Calculated properties

P on Si's site near the interface of SiO2 on Si(001) (model 3), 1.5 Å into the amorphous SiO2 from interface 2, at a site bonded to 4 O, Fermi level at the VBM of Si, against black P and Si; HSE06 (remark: one site in one model; not checked against measurements); formation energy (charge +1): 2.81 eV
CH3CH(CH3)NCC adsorbed on the Co/Si termination of CoSi2(110); r2SCAN+rVV10//rev-vdW-DF2 (remark: the same calculation in rev-vdW-DF2 missed its lab check); formation energy (against CH4(g), NH3(g) and H2(g)): 5.78 eV
interstitial O near the Si(001)/Si2N2O interface, 4.4 Å into amorphous Si2N2O from interface 1, bonded to 2 Si at charge 0 and to 3 Si at charge -2, EF at the Si VBM, O2 molecule reference; HSE06 (remark: one site in one model; includes a wider rearrangement of the stack; not checked against measurements); formation energy (charge 0): -1.79 eV
near-interface As vacancy at Al2O3 on As-terminated GaAs(001), 6.5 Å into the GaAs from interface 1, the upper As-terminated (001) face of GaAs against Al2O3, at a site bonded to 4 Ga, Fermi level at the VBM of GaAs, against grey As; HSE06 (remark: one site in one model; not checked against measurements); formation energy (charge +3): 3.16 eV; formation energy (charge +2): 3.25 eV; formation energy (charge +1): 2.88 eV; formation energy (charge 0): 3.64 eV
Ti(N(CH3)2)3Cp adsorbed on Si-terminated C54-TiSi2(111) precovered with 8.8 Cl per nm², 1.82 nm² surface supercell; r2SCAN+rVV10//rev-vdW-DF2 (remark: the same calculation in rev-vdW-DF2 missed its lab check on clean surfaces; may include a further rebuilding of the surface); formation energy (against Ti(N(CH3)2)3Cp(g)): -0.78 eV
C2H5(ad) on a Mo(110) slab preloaded with 2.3 acac ligands per nm², 1.75 nm² cell, acac: acetylacetonate; optB88-vdW//rev-vdW-DF2 (remark: the same calculation in rev-vdW-DF2 missed its lab check on clean surfaces; the layer has a lower arrangement that the search missed); formation energy (against CH4(g) and H2(g)): 0.87 eV
CCCHCC on the Al/Co-terminated (110) surface of CoAl at an initial O coverage of 4.4 atoms nm⁻², 0.91 nm² surface supercell; r2SCAN+rVV10//rev-vdW-DF2 (remark: the same calculation in rev-vdW-DF2 missed its lab check on clean surfaces; the layer rearranges into a lower form than its reference; the slab's lower magnetic state isn't used); formation energy (against CH4(g) and H2(g)): 7.37 eV; change in adsorption energy from the clean surface (positive if weaker): -0.11 eV
Ni(cyclo[CCHCHCHCH])Cp adsorbed on Ni/Si-terminated NiSi(010) (axes b < a < c); rev-vdW-DF2 (remark: this method missed its lab check; an adsorbate's ring lies on the surface, and has nearly left its metal); formation energy (against Ni(s), CH4(g) and H2(g)): 9.48 eV
In interstitial near the amorphous HfO2/amorphous In3GaZn2O8 interface, 1.0 Å into the amorphous HfO2 from interface 1, bonded to 4 O at charge +3, bonded to 1 In + 3 O at charge +1, Fermi level at the VBM of amorphous In3GaZn2O8, against tetragonal In; r²SCAN (remark: one site in one model; includes a wider rearrangement of the stack; not converged with the cell's size; not checked against measurements); formation energy (charge +3): -2.99 eV; formation energy (charge +2): -1.90 eV
CHCH2CO adsorbed on Ir(100); RPBE//rev-vdW-DF2 (remark: the same calculation in rev-vdW-DF2 missed its lab check); formation energy (against CH4(g), H2O(g) and H2(g)): 3.74 eV
adsorbed H atom on the Si-terminated NiSi2(111) surface precovered with 3.5 CH3/nm², 1.15 nm² surface supercell; RPBE//rev-vdW-DF2 (remark: the same calculation in rev-vdW-DF2 missed its lab check on clean surfaces); formation energy (against H2(g)): -0.21 eV; change in adsorption energy from the clean surface (positive if weaker): 0.01 eV
SiHI2 adsorbed on Si-terminated tetragonal WSi2(112) precovered with 14.5 Si per nm², 1.24 nm² cell; r2SCAN+rVV10//rev-vdW-DF2 (remark: the same calculation in rev-vdW-DF2 missed its lab check on clean surfaces; an adsorbed state may be short-lived; the search may have missed a lower arrangement of the layer); formation energy (against HI(g), SiH4(g) and H2(g)): -2.86 eV; change in adsorption energy from the clean surface (positive if weaker): -0.02 eV
SiH2CH3 on the Co-precovered (20.5 atoms nm⁻²), Co/Si-terminated CoSi(100) surface, 1.17 nm² surface supercell; rev-vdW-DF2 (remark: this method missed its lab check on clean surfaces; an adsorbed state may be short-lived); formation energy (against CH4(g), SiH4(g) and H2(g)): -2.00 eV; change in adsorption energy from the clean surface (positive if weaker): -0.98 eV
SiH2 adsorbed on Ru/Si-terminated CsCl-type RuSi(110) precovered with 15.4 F per nm², 0.97 nm² cell; r2SCAN+rVV10//rev-vdW-DF2 (remark: the same calculation in rev-vdW-DF2 missed its lab check on clean surfaces; the surface itself rearranges; the layer rearranges into a lower form than its reference; the search may have missed a lower arrangement of the layer; may include a further rebuilding of the surface; the layer is metastable); formation energy (against SiH4(g) and H2(g)): 0.08 eV; change in adsorption energy from the clean surface (positive if weaker): 0.89 eV
N_O centre near the interface of Al2O3-capped GaN(0001), 1.1 Å into the amorphous Al2O3 from interface 2, the N face, (000-1), of GaN against Al2O3, at a site bonded to 3 Al, Fermi level at the VBM of GaN, against N2 molecules and O2 molecules; HISS (remark: one site in one model; not checked against measurements); formation energy (charge +1): 4.06 eV; formation energy (charge 0): 4.91 eV; formation energy (charge -1): 7.24 eV
V_In near the interface of Al2O3 with cation-terminated In0.5Ga0.5As(001), 0.3 Å into the In0.5Ga0.5As from interface 2, the lower cation-terminated (001) face of In0.5Ga0.5As against Al2O3, at a site bonded to 2 As + 3 O, Fermi level at the VBM of In0.5Ga0.5As, against tetragonal In; r²SCAN (remark: one site in one model; includes a wider rearrangement of the stack; not checked against measurements); formation energy (charge +2): 3.54 eV; formation energy (charge -2): 4.05 eV; formation energy (charge -3): 4.62 eV
Cl interstitial in amorphous In-Ga-O (In:Ga = 1:5), site-averaged, EF at the CBM, relative to ½Cl2; HSE06 (relaxed in HSE06) (remark: a learned potential made the glass; not checked against measurements); formation energy (charge -1): -0.89 eV
O vacancy near the interface of orthorhombic HfO2(100) on amorphous Al2O3, 1.3 Å into the amorphous Al2O3 from interface 1, at a site bonded to 3 Al, Fermi level at the VBM of orthorhombic HfO2, against O2 molecules; HISS (remark: one site in one model; not checked against measurements); formation energy (charge +1): 2.91 eV; formation energy (charge 0): 6.92 eV
Hf(N(CH3)2)4(NH2) adsorbed on Hf/N-terminated HfN(100); optB88-vdW//rev-vdW-DF2 (remark: the same calculation in rev-vdW-DF2 missed its lab check); formation energy (against Hf(s), CH4(g), NH3(g) and H2(g)): 0.02 eV
substitutional F on the O site in amorphous In-Zn-O (In:Zn = 5:1), O position with first-shell In at 2.04, 2.06, 2.08 Å in the undefected host, EF at the CB minimum, (1/2)F2 and (1/2)O2 as energy references; HSE06 (relaxed in HSE06) (remark: a learned potential made the glass; not checked against measurements; one site in one model; it settled at another place or with other bonds); formation energy (charge +1): -1.94 eV
near-interface In vacancy at Al2O3 on In-terminated InP(001), 6.5 Å into the InP from interface 1, the upper cation-terminated (001) face of InP against Al2O3, at a site bonded to 4 P, Fermi level at the VBM of InP, against tetragonal In; r²SCAN (remark: one site in one model; the defect moves or rebonds away from this site; not checked against measurements); formation energy (charge 0): 3.58 eV; formation energy (charge -1): 4.67 eV
SiHI2 adsorbed on Si-terminated TaSi2(10-12) precovered with 6.5 I per nm², 1.53 nm² cell; r2SCAN+rVV10//rev-vdW-DF2 (remark: the same calculation in rev-vdW-DF2 missed its lab check on clean surfaces; the surface itself rearranges; the layer rearranges into a higher form than its reference, and a lower one may exist; the search may have missed a lower arrangement of the layer); formation energy (against HI(g), SiH4(g) and H2(g)): -1.13 eV
hydrogen adatom on the (110) face of RuAl with both aluminum and ruthenium in the terminating layer; rev-vdW-DF2 (remark: this method missed its lab check); formation energy (against H2(g)): -0.65 eV
CHC adsorbed on Al-terminated Ni2Al3(10-11); rev-vdW-DF2 (remark: this method missed its lab check); formation energy (against CH4(g) and H2(g)): 2.69 eV
interstitial H near the SiO2/4H-SiC interfaces on both polar faces (model 3), 2.4 Å into the amorphous SiO2 from interface 2, the C face, (000-1), of 4H-SiC against SiO2, bonded to 1 O at charge +1, bonded to 1 O at charge -1, Fermi level at the VBM of 4H-SiC, against H2 molecules; HISS (remark: one site in one model; includes a wider rearrangement of the stack; its rebonding leaves an atom further out short of a bond; involves a charge that breaks a bond of the interface's own; the H stays a proton, with its electrons on the stack's own atoms; not checked against measurements); formation energy (charge 0): 0.09 eV; formation energy (charge -1): 2.46 eV
AlClI adsorbed on the Al/Cu-terminated (101) surface of θ-CuAl2; RPBE//rev-vdW-DF2 (remark: the same calculation in rev-vdW-DF2 missed its lab check); formation energy (against Al(s), HCl(g), HI(g) and H2(g)): -2.44 eV
CH adsorbed on Si-terminated NbSi2(10-12) precovered with 3.9 Cl per nm², 1.53 nm² cell; r2SCAN+rVV10//rev-vdW-DF2 (remark: the same calculation in rev-vdW-DF2 missed its lab check on clean surfaces); formation energy (against CH4(g) and H2(g)): 0.56 eV; change in adsorption energy from the clean surface (positive if weaker): -0.23 eV
interstitial Fe near the Si(001)/Si4O5N2 interface, 0.2 Å into the Si from interface 2, bonded to 1 N + 4 Si at charge +2, bonded to 1 N + 5 Si at charge -1, Fermi level at the VBM of Si, against bcc Fe; r²SCAN (remark: one site in one model; includes a wider rearrangement of the stack; not converged with the cell's size; not checked against measurements); formation energy (charge +2): 2.87 eV; formation energy (charge -1): 3.68 eV
Al(iPr-amd) adsorbed on Al/Cu-terminated η2-CuAl(001) (axes b < c < a), iPr-amd: N,N'-diisopropylacetamidinate; RPBE//rev-vdW-DF2 (remark: the same calculation in rev-vdW-DF2 missed its lab check); formation energy (against Al(s), CH4(g), NH3(g) and H2(g)): 8.22 eV
SiH3SiHSiH3/C6H6-covered tetragonal MoSi2(112) (Si-terminated, 1.8 C6H6/nm²), 1.65 nm² surface supercell; optB88-vdW//rev-vdW-DF2 (remark: the same calculation in rev-vdW-DF2 missed its lab check on clean surfaces); formation energy (against SiH4(g) and H2(g)): -1.03 eV
SiHI2 adsorbed on Si-terminated MnP-type RhSi(011) (axes b < a < c) precovered with 4.4 PF3 per nm², 1.58 nm² surface supercell; rev-vdW-DF2 (remark: this method missed its lab check on clean surfaces); formation energy (against HI(g), SiH4(g) and H2(g)): -1.58 eV
interstitial O near the interface of amorphous Al2O3 on amorphous InGaZn4O7, 6.4 Å into the amorphous InGaZn4O7 from interface 2, bonded to 3 In at charge 0, bonded to 3 In at charge -2, Fermi level at the VBM of amorphous InGaZn4O7, against O2 molecules; HSE06 (remark: one site in one model; includes a wider rearrangement of the stack; not converged with the cell's size; its depth differs with its charge; not checked against measurements); formation energy (charge -2): 4.61 eV